Calculations on Cl2F3Os (P-1) with r2SCAN+rVV10 yield an effective mass of electrons at an angle of 5° to the crystallographic b axis of 35 m_0.
Calculations on CsRhF4 (P-1) with r²SCAN yield an elastic constant C45 of 0.2 GPa, an elastic constant C46 of -1.6 GPa and an elastic constant C56 of 3.4 GPa.
With r²SCAN, we obtain for Y3Rh4B4C3 (I4/mmm) an unscreened Drude plasma energy of 4.64 eV, an unscreened plasma energy (minimum over polarisation directions) of 3.22 eV, an energy of the lowest plasmon mode of 14.59 eV, a solar-weighted absorptance of an optically thick sample of 44 %, a visible light transmittance of a 10 nm film of 31 % and a hyperbolic window width of 0.00 eV.
Calculations on Cs2AgAsI6 (Fm-3m) with r2SCAN+rVV10 yield a number of electrons in occupied 4p states per As atom of 2.7, a number of electrons in occupied 5p states per I atom of 5.4 and a normalized first moment of the occupied I 5p projected density of states about the VBM of -1.89 eV.